According to r²SCAN+rVV10 with HSE06 band edges, a cation-ordered rock-salt lithium orthoniobate (100)/cubic germanium (100) stack, coincidence cell 2 has an Ev(Li3NbO4) - Ev(Ge) of -4.01 eV and an Ec(Li3NbO4) - Ec(Ge) of 0.807 eV.
At the r²SCAN+rVV10 with HSE06 band edges level, a tetragonal Sr4P2O (001)/hexagonal zinc oxide (10-10) stack shows an Ev(Sr4P2O) - Ev(ZnO) of 2.28 eV and an Ec(Sr4P2O) - Ec(ZnO) of 1.66 eV.
At the r²SCAN+rVV10 level, cubic cobalt aluminide (110)/cubic lanthanum oxide (110) (remark: this method failed a lab check: work of separation) shows an interfacial work of separation of 1.40 J/m^2.
At the r²SCAN+rVV10 with HSE06 band edges level, cubic potassium magnesium fluoride (100) covered by fluorite-type nickel disilicide (110) (remark: this method failed a lab check: a barrier's change between two metals on one substrate) shows a φBn of 4.85 eV and a φBp of 4.95 eV.
At the r²SCAN+rVV10 with HSE06 band edges level, a pyrite-type ruthenium ditelluride (100)/cubic lead selenide (100) stack shows an Ev(RuTe2) - Ev(PbSe) of -1.07 eV and an Ec(RuTe2) - Ec(PbSe) of -0.677 eV.
At the r²SCAN+rVV10 level, monolayer antimonene on Ti(10-11) (remark: the sheet didn't stay whole) shows a work of separation without relaxation of 3.71 J/m^2, an interlayer spacing at the contact of 1.97 Å, a work function Φ of the contact of 4.14 eV and a change in vacuum level upon adsorption of the 2D material of 0.0916 eV.
According to r²SCAN+rVV10 with HSE06 band edges, P4/mmm NbIr(100) on P-3m1 La2O3(0001), fit 3 (remark: this method failed a lab check: a barrier's change between two metals on one substrate) has a φBn of 0.788 eV and a φBp of 4.49 eV.
At the r²SCAN+rVV10 level, the chromium (110)–zirconia (100) (polar orthorhombic hafnia structure) interface shows a metal–substrate distance of 1.53 Å.